DFT results

Ba₃Gd₄O₉ in R32 by HSE06 => electronic permittivity 3.78, refractive index 1.94, birefringence 0.013, reflectance below the gap 0.103, electronic polarisability 32.5 Å³ per formula unit
BiMnO(PO₄) in P2₁/c by r2SCAN+U and HSE06 => electronic permittivity 3.56, ionic permittivity 10.6, refractive index 1.89, birefringence 0.066, reflectance below the gap 0.094, electronic polarisability 11.8 Å³ per formula unit
AlVO₃ in P-1 by r2SCAN+U and HSE06 => electronic permittivity 4.21, ionic permittivity 11.7, refractive index 2.05, birefringence 0.130, reflectance below the gap 0.119, electronic polarisability 5.76 Å³ per formula unit
GaGeMoO₆ in P4₂nm by HSE06 => electronic permittivity 5.14, refractive index 2.27, birefringence 0.164, reflectance below the gap 0.151, electronic polarisability 12.6 Å³ per formula unit
PtSnS₄ in C2/m by r2SCAN and r2SCAN+rVV10 => electronic permittivity 9.14, ionic permittivity 3.75, refractive index 3.02, birefringence 0.752, reflectance below the gap 0.253, electronic polarisability 21.9 Å³ per formula unit
YScO₂Se in P2₁/m by HSE06 => electronic permittivity 5.03, refractive index 2.24, birefringence 0.155, reflectance below the gap 0.147, electronic polarisability 11.8 Å³ per formula unit
Zr₂Pt₂AlSb in I-42d by HSE06 => electronic permittivity 14.9, refractive index 3.86, birefringence 0.014, reflectance below the gap 0.347, electronic polarisability 24.6 Å³ per formula unit
CaSb₂Te₄ in R-3m by HSE06 => electronic permittivity 16.3, refractive index 4.04, birefringence 0.899, reflectance below the gap 0.364, electronic polarisability 46.0 Å³ per formula unit
MnCl₂·2H₂O in C2/m by r2SCAN+U+rVV10 and HSE06 (remark: has imaginary modes) => electronic permittivity 2.70, ionic permittivity 4.57, refractive index 1.64, birefringence 0.101, reflectance below the gap 0.059, electronic polarisability 9.82 Å³ per formula unit; vs experiment: refractive index = 1.611 (at 589 nm, middle principal value, 293 K)
C10H16CoO10 in P-1 by r2SCAN+U+rVV10 and HSE06 => electronic permittivity 2.62, ionic permittivity 1.92, refractive index 1.62, birefringence 0.256, reflectance below the gap 0.056, electronic polarisability 26.1 Å³ per formula unit
Co₄B₆O₁₃ in I-43m by r2SCAN+U and HSE06 => electronic permittivity 3.18, ionic permittivity 3.80, refractive index 1.78, birefringence 0.000, reflectance below the gap 0.079, electronic polarisability 21.1 Å³ per formula unit
SrCaLaSbO₆ in Pc by HSE06 => electronic permittivity 3.63, refractive index 1.91, birefringence 0.024, reflectance below the gap 0.097, electronic polarisability 15.7 Å³ per formula unit
Pr₃WO₆(BO₃) in P6₃ by HSE06 => electronic permittivity 3.92, refractive index 1.98, birefringence 0.016, reflectance below the gap 0.108, electronic polarisability 21.9 Å³ per formula unit
β-K2Te2 in P63/mmc by r2SCAN and r2SCAN+rVV10 => electronic permittivity 4.64, ionic permittivity 2.13, refractive index 2.15, birefringence 0.529, reflectance below the gap 0.134, electronic polarisability 21.3 Å³ per formula unit
MgZn2P2 in P-3m1 by HSE06 => electronic permittivity 10.1, refractive index 3.18, birefringence 0.003, reflectance below the gap 0.272, electronic polarisability 15.5 Å³ per formula unit
HgCd₂Te₂Se in Cmc2₁ by r2SCAN and r2SCAN+rVV10 => electronic permittivity 8.49, ionic permittivity 4.71, refractive index 2.91, birefringence 0.030, reflectance below the gap 0.239, electronic polarisability 33.3 Å³ per formula unit
CaSnO₃ in P2₁/c by r2SCAN => electronic permittivity 3.77, ionic permittivity 9.99, refractive index 1.94, birefringence 0.052, reflectance below the gap 0.102, electronic polarisability 7.39 Å³ per formula unit
DyAsTe in Pnma by r2SCAN => electronic permittivity 18.2, ionic permittivity 6.58, refractive index 4.27, birefringence 0.597, reflectance below the gap 0.385, electronic polarisability 15.4 Å³ per formula unit
ZnTa2N4 in Fd-3m by HSE06 => electronic permittivity 9.15, refractive index 3.02, birefringence 0.000, reflectance below the gap 0.253, electronic polarisability 14.5 Å³ per formula unit
Ca₂CoHfO₆ in P2₁/c by r2SCAN+U and PBEsol+U => electronic permittivity 7.67, ionic permittivity 16.4, refractive index 2.77, birefringence 0.078, reflectance below the gap 0.220, electronic polarisability 18.6 Å³ per formula unit
HfSnS₃ in Pnma by HSE06 => electronic permittivity 7.50, refractive index 2.74, birefringence 0.226, reflectance below the gap 0.216, electronic polarisability 19.3 Å³ per formula unit
CuNiV₄O₁₂ in C2 by r2SCAN+U and HSE06 => electronic permittivity 4.17, ionic permittivity 4.99, refractive index 2.04, birefringence 0.089, reflectance below the gap 0.117, electronic polarisability 28.8 Å³ per formula unit
SrTaSbO₆ in P-31c by r2SCAN => electronic permittivity 3.56, ionic permittivity 8.79, refractive index 1.89, birefringence 0.261, reflectance below the gap 0.094, electronic polarisability 14.4 Å³ per formula unit
SrS₂ in I4/mcm by r2SCAN => electronic permittivity 4.94, ionic permittivity 4.48, refractive index 2.22, birefringence 0.247, reflectance below the gap 0.144, electronic polarisability 9.77 Å³ per formula unit
Rb2UF6 in Cmcm by r2SCAN+U and HSE06 (remark: has imaginary modes) => electronic permittivity 2.24, ionic permittivity 5.81, refractive index 1.50, birefringence 0.015, reflectance below the gap 0.040, electronic polarisability 11.1 Å³ per formula unit; vs experiment: Rb2UF6 (phase not stated): refractive index = 1.477 (middle principal value)
Cs2TlCl5 in Pnma by HSE06 => electronic permittivity 3.08, refractive index 1.75, birefringence 0.024, reflectance below the gap 0.075, electronic polarisability 25.0 Å³ per formula unit
InSbSe₃ in Pnma by r2SCAN and r2SCAN+rVV10 => electronic permittivity 10.6, ionic permittivity 18.7, refractive index 3.26, birefringence 0.377, reflectance below the gap 0.282, electronic polarisability 24.7 Å³ per formula unit
Cs2HfI6 in Fm-3m by HSE06 => electronic permittivity 3.92, refractive index 1.98, birefringence 0.000, reflectance below the gap 0.108, electronic polarisability 45.7 Å³ per formula unit
alpha-Cu(IO₃)₂ by HSE06 => electronic permittivity 3.91, refractive index 1.98, birefringence 0.197, reflectance below the gap 0.108, electronic polarisability 15.5 Å³ per formula unit; vs experiment: refractive index = 1.88 (α, single crystal, at 589 nm, least principal value)
SrCO₃ in P2₁/m by r2SCAN => electronic permittivity 2.62, ionic permittivity 4.67, refractive index 1.62, birefringence 0.177, reflectance below the gap 0.056, electronic polarisability 5.58 Å³ per formula unit; vs experiment: SrCO3 (aragonite type, Pnma): refractive index = 1.62 (average over the principal directions); SrCO3 (strontianite, Pnma): size of the birefringence = 0.148 (at 589 nm, gamma minus alpha)
Ag₂Mg₃F₈ in C2/m by HSE06 => electronic permittivity 2.11, refractive index 1.45, birefringence 0.014, reflectance below the gap 0.034, electronic polarisability 11.3 Å³ per formula unit
Sr₂YCu₂CoO₇ in Ima2 by HSE06 => electronic permittivity 4.50, refractive index 2.12, birefringence 0.042, reflectance below the gap 0.129, electronic polarisability 21.5 Å³ per formula unit